wurtzite AlN (space group P63mc), Hf on Al's site next to Ti on Al's site, charge 0, spin 1, about C1 symmetry, nucleus: Al with 4 N at 1.82 to 1.90 Å, 3.23 Å from the atom with the most spin | DD-PBE0 on HSE06 geometries (remark: the isotropic part lacks core polarization) | isotropic ²⁷Al hyperfine coupling a: 21.5 MHz | axial ²⁷Al hyperfine coupling b (A∥ = a + 2b): 1.30 MHz